compound  symmetry  functional  remark  result
PbCl2-type thorium(IV) sulfide  -  GW (G₀W₀@r²SCAN)  -  quasiparticle renormalization factor Z at the VBM 0.77; quasiparticle residue at the bottom of the conduction band 0.79
C10H14Br2Ru  P-1  r²SCAN + spin-orbit coupling  -  r2SCAN band gap with spin-orbit coupling 2.32 eV
Ca2Ag9In  R-3m  r²SCAN  -  4d-projected electron count per Ag site in the occupied bands 9.9; EF-referenced center of mass of the occupied Ag 4d partial DOS -4.95 eV; 5s-projected electron count per In site in the occupied bands 1.7; EF-referenced center of mass of the occupied In 5s partial DOS -4.73 eV; 5p-projected electron count per In site in the occupied bands 2.5; EF-referenced center of mass of the occupied In 5p partial DOS -2.16 eV
TlReCl6  C2/c  r²SCAN+rVV10  -  Tl magnetic moment -0.03 Bohr magnetons; Re magnetic moment 1.28 Bohr magnetons
Cs4Na2ScGaF12  R-3m  r²SCAN  -  principal EFG component Vzz at the Na site 0.00 ×10²¹ V/m²; principal EFG component Vzz at the Sc site 0.42 ×10²¹ V/m²; EFG asymmetry parameter η at the Sc site 0.00; absolute value of eQV_zz/h at the scandium nucleus 2.26 MHz; highest ν_NQR(Sc) 0.483 MHz; principal EFG component Vzz at the Ga site -0.99 ×10²¹ V/m²
HAsTeO5  P21/c  r²SCAN+rVV10  -  average H Bader charge 0.67 e; average As Bader charge 2.85 e; average Te Bader charge 2.55 e; average O Bader charge -1.21 e
LiSrYSe3  C2/m  r²SCAN+rVV10  -  absolute value of eQV_zz/h at the strontium nucleus 22.5 MHz; highest ν_NQR(Sr) 3.74 MHz; principal EFG component Vzz at the Y site -0.64 ×10²¹ V/m²; EFG asymmetry parameter η at the Y site 0.50
holmium pentaphosphide (HoP5)  P2_1/m  r²SCAN  4f levels left out  dE_g/dP -20.6 meV/GPa; computed change in band gap per unit volumetric strain 1.43 eV; computed hydrostatic deformation potential of the lowest direct gap (dE/d ln V) 0.76 eV; bulk modulus B 69.5 GPa
Pt3AgP  C2/m  r²SCAN  -  average Pt Bader charge -0.26 e; average Ag Bader charge 0.28 e; average P Bader charge 0.48 e
Sr2CaTi3O9  P4/mmm  r²SCAN  -  absolute value of eQV_zz/h at the calcium nucleus 0.145 MHz; highest ν_NQR(Ca) 0.031 MHz
Rb3KAs2O5  Cm  r²SCAN  -  volume 20.9 Å^3/atom
Ni5SiS2  I4/mmm  r²SCAN+rVV10  -  elastic constant C11 208 GPa; elastic constant C12 52.9 GPa; elastic constant C13 30.4 GPa; elastic constant C33 71.1 GPa; elastic constant C44 29.3 GPa; elastic constant C66 98.2 GPa